Calculated properties

NbCl5 adsorbed on α-cristobalite SiO2(101) with 4.9 single silanols per nm², coverage 0.61 per nm², intact / r²SCAN+rVV10 / shortest Nb(adsorbate)-O(surface) bond length: 2.31 angstrom / d_min(H···Cl) for O-H···Cl hydrogen bonds donated by the surface: 2.40 angstrom / largest change in d(Nb–Cl) from the free to the adsorbed molecule: 0.088 angstrom
Hacac adsorbed on Co/Si-terminated CoSi(100), Hacac: acetylacetone (enol) / detailed balance with unit sticking on rev-vdW-DF2 (remark: this method missed its lab check on binding energies) / log10(k_des/s⁻¹) at 200 °C: 2.3 / log10(k_des/s⁻¹) at 300 °C: 5.2 / log10(k_des/s⁻¹) at 400 °C: 7.3
bare (0001) surface of α-Al2O3, ordered monolayer of the sulfonic acid C18H38O3S (R-SO3H → RSO3* + H*, R = octadecyl, H* on a surface anion), coverage 3.41 molecules nm⁻², 2 per surface cell / rev-vdW-DF2 (remark: this kind of calculation missed its lab check) / monolayer thickness (top atom of the uncoated surface to top atom of the molecules, excluding H): 17.4 angstrom
HexSH adsorbed on Si0.5Ge0.5(100)-(2×1), with one H on each dimer atom, molecular adsorption, coverage 0.82 nm⁻² / RPBE-D3//r²SCAN+rVV10 (remark: not checked against measurements; one random arrangement of the alloy) / adsorption energy, negative when adsorption is favourable: -0.49 eV
interstitial C at the hcp Ru (12 -10 -2 3)/(-4 -6 10 13) asymmetric 53° boundary, site ranked 77 of 123 by stability with a machine-learned interatomic potential (1 = most stable), 0.77 solute atoms/nm² / PBEsol + Landauer transport (remark: the same calculation in r2SCAN missed its lab check on pure metals' clean boundaries) / excess specific resistance relative to the clean boundary: 0.039 fΩ m² / specific resistance: 0.827 fΩ m² / average electron reflection probability on incidence from the (12 -10 -2 3) grain: 53.1 % / average electron reflection probability on incidence from the (-4 -6 10 13) grain: 60.1 % / Landauer conductance divided by cross-sectional area: 0.6848 ×10¹⁵ S/m²
the second intermediate in the aqueous cleavage of the Si-O bond of Si(OH)F2-OSiH3 (a cluster model of SiO2) by water (helped by H2SO4), 3 further explicit waters, etchant at 1 mol/L, its parts already together, associative path; at this point: adduct / ωB97M-V/SMD//B3LYP-D4 / Wiberg bond index of the Si–O bond to the leaving group: 0.36 / IAO-derived charge of the silicon center: 1.99 e / IAO charge q(O) of the leaving atom: -0.84 e
the gas-phase reaction [Mg(OMe)2]2 → 2 Mg(OMe)2 / CCSD(T)//PBE0-D3(BJ) (remark: not checked against measurements) / enthalpy of dissociation at 298 K: 282.3 kJ mol⁻¹
BaAl2 in Fd-3m, #227, crystal structure from r2SCAN / r²SCAN with spin–orbit coupling / ρ₀λ product (constant mean free path approximation): 15.0 ×10⁻¹⁶ Ω m²
bare tungsten(110), reaction [C4H7O]* + Hf(NMe2)4 → NMe2* + [C4H7O]Hf(NMe2)3* (Hf(NMe2)4 = tetrakis(dimethylamido)hafnium) at a full inhibitor layer of butanal (bound by butanal → C4H7O* + ½ H2; 4.0 per nm²), less one molecule per cell,, 1.48 nm² of surface per supercell / optB88-vdW//r²SCAN+rVV10 (remark: not checked against measurements) / ETS − E(separated reactants): 0.41 eV / activation barrier from the adsorbed state: 1.71 eV / adsorbed-product state energy with respect to the isolated reactants: -0.89 eV
ZrRuSi in P-62m, #189, crystal structure from r2SCAN / PBEsol + Boltzmann transport with a constant mean free path (remark: not checked against measurements) / Δρ⊥/ρ0 (orbital, averaged over three axes, Bλ = 100 T·nm): 1.8 % / Δρ⊥/ρ0 (orbital, averaged over three axes, Bλ = 1000 T·nm): 56 % / longitudinal orbital MR (three-axis average, field × mean free path = 100 T nm): 0.65 % / longitudinal orbital MR (three-axis average, field × mean free path = 1000 T nm): 13 %
gas-phase reaction Rh(hfac)(cod) → Rh(hfac) + cod, cod: 1,5-cyclooctadiene, hfac: hexafluoroacetylacetonato / PBE0-D3(BJ) (remark: not checked against measurements; the functionals disagree widely; a ground state's spin is unsure) / bond dissociation enthalpy (BDE) at 298 K: 372.9 kJ mol⁻¹ / reaction entropy change at 298 K, 1 bar: 232 J/(mol K)
F⁻-induced Si–N bond scission in Si(NH2)2(OH)-NHSiH3 (a cluster representing silicon nitride) in water, microsolvated by 3 extra waters, 1 mol/L etchant, associative route / ωB97M-V/SMD//B3LYP-D4 (remark: this method missed its lab check) / ΔGRC relative to isolated reactants (T = 25 °C): 28.4 kJ mol⁻¹ / ΔG of TS1 for Si-F bond formation at 25 °C with respect to the separate reactants: 49.3 kJ mol⁻¹ / ΔG for forming the first intermediate, an adduct, from the separate reactants at 25 °C: 36.9 kJ mol⁻¹ / relative free energy of the second transition structure (H transfer) at 25 °C, with the sum of the isolated reactants set to zero: 71.6 kJ mol⁻¹ / ΔG(IM2) relative to isolated reactants (adduct, T = 25 °C): 63.3 kJ mol⁻¹ / G(TS3, Si-N breaking + H transfer) − G(separated reactants) at 25 °C: 67.6 kJ mol⁻¹
H_i in amorphous InGaZnO4, q = -1, hydroxyl site: O coordinated by In (2.23 Å), In (2.31 Å), In (2.34 Å), next O 2.22 Å away from H / r²SCAN (remark: a learned potential made the glass; this method's wavenumbers just missed their lab check) / harmonic O-H stretching frequency: 3562 cm^-1 / O–H bond distance: 0.977 angstrom / net Bader charge of H: 0.58 e
gaseous 1-C4F8, name: octafluoro-1-butene / binary-encounter-Bethe (BEB) theory on Hartree-Fock orbitals with an ωB97M-V threshold (remark: not checked against measurements) / total EI cross section (12 eV): 0.0974 Å² / total EI cross section (15 eV): 0.343 Å² / total EI cross section (20 eV): 0.944 Å² / total EI cross section (30 eV): 4.26 Å² / total EI cross section (50 eV): 8.89 Å² / total EI cross section (70 eV): 11.1 Å²
In-Ga-Zn oxide (amorphous, 5:1:3 metal atomic ratio), O atom (bonded to 1 In and 2 Ga; 2.58 Å from the defect) at interstitial H (charge +1; as a hydroxyl; nearest metals Zn at 2.3 Å, In at 2.6 Å, In at 2.7 Å, In at 2.7 Å and Zn at 3.0 Å) / LAK on r²SCAN geometries (remark: such values missed their lab check; a learned potential made the glass) / ¹⁷O quadrupolar coupling constant C_Q: 5.00 MHz
cleavage of the PtF–F bond in gas-phase PtF2 / B2GP-PLYP-D3(BJ)//ωB97X-D3(BJ) (remark: not checked against measurements) / bond strength (BDE, 0 K): 4.45 eV